Calculated properties

Compound; System; Functional; Remark; Result
Si-terminated NbSi2(10-12) slab with one W atom substituted for Si in its uppermost atomic plane; W displaced from the lattice site after relaxation; RPBE on rescaled rev-vdW-DF2 geometries; the same calculation in rev-vdW-DF2 missed its lab check on pure metals; "formation energy of substitutional W on the Si site (referenced to the elemental solids) 2.96 eV; segregation energy relative to the equivalent site 4.1 Å below the surface (negative if this site is favored) 0.61 eV"
single Zn_Si defect 0.5 Å beneath the Si-terminated t-MoSi2(112) surface; -; rev-vdW-DF2; this method missed its lab check on pure metals; "formation energy of substitutional Zn on the Si site (referenced to the elemental solids) 0.22 eV; segregation energy relative to the equivalent site 4.4 Å below the surface (negative if this site is favored) -0.97 eV"
Si-terminated TaSi2(10-12) with one Ta atom 1.2 Å below the surface replaced by Ti; -; rev-vdW-DF2; this method missed its lab check on pure metals; "formation energy of substitutional Ti on the Ta site (referenced to the elemental solids) -0.43 eV; segregation energy relative to the equivalent site 4.2 Å below the surface (negative if this site is favored) -0.18 eV"
N in place of one Ti atom 3.8 Å below the Si/Ti-terminated Ti5Si3(0001) surface; N relaxes off the site; RPBE on rescaled rev-vdW-DF2 geometries; the same calculation in rev-vdW-DF2 missed its lab check on pure metals; energy change on replacing one titanium atom with nitrogen drawn from gaseous NH3 less 3/2 H2, the removed atom going to solid titanium 3.75 eV